{"compound": "indium arsenide InAs", "space_group": "F-43m, no. 216", "system": "decohesion between adjacent (100) planes, cleaved between atomic layers 1.53 Å apart, one surface In-terminated and the other As-terminated", "method": "r2SCAN meta-GGA", "broken-bond density [per nm²]": 10.7, "longitudinal stiffness coefficient C_nnnn along the plane normal n [GPa]": 82}
{"compound": "HfSi2", "space_group": "Cmcm", "system": "cleavage on the (110) plane, C49 structure, axes c < a < b, cut between atomic planes 0.70 Å apart, with Si outermost on both sides", "method": "r2SCAN meta-GGA", "broken-bond density [per nm²]": 36.5, "longitudinal stiffness coefficient C_nnnn along the plane normal n [GPa]": 267}
{"compound": "barium zirconium oxide BaZrO3", "space_group": "Pm-3m, no. 221", "system": "decohesion between adjacent (110) planes, cubic perovskite, a cut that splits one atomic plane's atoms between the two sides, O outermost on both sides", "method": "r2SCAN meta-GGA", "remark": "this cut was chosen for its relaxed work, and a flat one may break fewer bonds", "broken-bond density [per nm²]": 32.0}
{"compound": "aluminum nitride AlN", "space_group": "F-43m, no. 216", "system": "decohesion between adjacent (111) planes, cleaved between atomic layers 1.89 Å apart, one surface Al-terminated and the other N-terminated", "method": "r2SCAN meta-GGA", "broken-bond density [per nm²]": 12.1, "longitudinal stiffness coefficient C_nnnn along the plane normal n [GPa]": 477}
{"compound": "titanium silicide TiSi2", "space_group": "Cmcm, no. 63", "system": "decohesion between adjacent (001) planes, C49 structure, axes a < c < b, cleaved across a 1.78 Å interplanar gap, both faces Ti+Si terminated", "method": "r2SCAN meta-GGA", "broken-bond density [per nm²]": 37.7, "longitudinal stiffness coefficient C_nnnn along the plane normal n [GPa]": 327}
{"compound": "lead sulfide PbS", "space_group": "Fm-3m, no. 225", "system": "decohesion between adjacent (111) planes, cleaved between atomic layers 1.73 Å apart, one surface Pb-terminated and the other S-terminated", "method": "r2SCAN meta-GGA", "broken-bond density [per nm²]": 19.4, "longitudinal stiffness coefficient C_nnnn along the plane normal n [GPa]": 85}